| Compound | Space group | System | Theory | Remark | Surface energy [J/m²] |
|---|---|---|---|---|---|
| NbSi | Cmcm | (010) surface | DFT-r2SCAN | - | 1.74 |
| In2GaN3 | Pna21 | (120) surface | DFT-r2SCAN | - | 1.61 |
| hexagonal ScAlO3 | P63/mmc | (20-21) face | DFT-r2SCAN | - | 1.56 |
| monoclinic K19BaO(CN2)8F3 | C2 | (001) face | r2SCAN+rVV10 | - | 0.35 |
| rhombohedral Na4Sn3GeP4 | R3m | (0001) face | r2SCAN+rVV10 | may be polar | 0.75 |
| ZrNiGe half-Heusler | - | (211) face, nonmagnetic calculation | r2SCAN+rVV10 | may be polar | 2.59 |
| Zn8Be8Ge15WN32 | P-4 | (101) surface | DFT-r2SCAN | - | 1.81 |
| MgZnAl2O5 | P3m1 | (11-20) surface | DFT-r2SCAN | - | 2.15 |
| Ta3Co16 | P63/m | (10-10) surface | DFT-r2SCAN | - | 2.45 |
| orthorhombic TaPd2 | Immm | (013) face | DFT-r2SCAN | - | 2.25 |
| orthorhombic Pt4AgSn5 | Cmcm | (110) face | DFT-r2SCAN | - | 0.99 |
| trigonal NaLiHfZr3N6 | P3112 | (2-1-13) face | DFT-PBEsol | - | 1.34 |
| SrLa2Cu2ZnTe3Se3 | Cm | (10-1) surface | r2SCAN+rVV10 | - | 0.50 |
| MgAs2O6 | C2/c | (11-2) surface | DFT-r2SCAN | may be polar | 0.83 |
| tetragonal LiMg3IrPtGa2 | P-4m2 | (102) face | r2SCAN+rVV10 | perhaps lowered by a distortion | 1.14 |
| tetragonal Zr2Cu3 | I4/mmm | (112) face | DFT-r2SCAN | perhaps lowered by a distortion | 1.76 |
| AlVO4 | Cmcm | (112) surface | DFT-r2SCAN | - | 0.69 |
| trigonal Rb2Au | P-3m1 | (01-13) face | r2SCAN+rVV10 | - | 0.16 |
| monoclinic La3InO6 | P21/c | (010) face | DFT-r2SCAN | - | 0.95 |
| Ca8AuTa15O48 | P1 | (010) surface | DFT-r2SCAN | - | 1.26 |
| trigonal PbInGe4N7 | P31c | (10-11) face | DFT-r2SCAN | perhaps lowered by a distortion | 1.54 |
| TlInS2-II | R-3m | (10-14) surface | r2SCAN+rVV10 | - | 0.42 |
| Cu2Mg8S9 | P-31m | (2-1-11) surface | r2SCAN+rVV10 | - | 0.78 |
| tetragonal SiSe2 | I-42d | (211) face | DFT-r2SCAN | perhaps lowered by a distortion | 0.10 |
| hexagonal Nd3MgAlS7 | P63 | (10-10) face | DFT-r2SCAN | - | 0.85 |
| Rb3Cu3W2S7 | P21 | (100) surface | DFT-r2SCAN | - | 0.04 |
| tetragonal BaIr2B2 | I4/mmm | (001) face, same facet, different termination | DFT-r2SCAN | - | 1.13 |
| monoclinic NiRhP6 | C2/m | (010) face | DFT-r2SCAN | - | 0.99 |
| V5W3Re10Al2 | I4/mmm | (102) surface | DFT-r2SCAN | - | 3.64 |
| PdPtCdBi | Cmcm | (131) surface | DFT-r2SCAN | - | 0.82 |
| trigonal Sc2TaC2 | P-3m1 | (01-12) face | DFT-r2SCAN | - | 1.52 |
| hexagonal HfTaN2 | P63/mmc | (10-12) face | DFT-r2SCAN | - | 1.58 |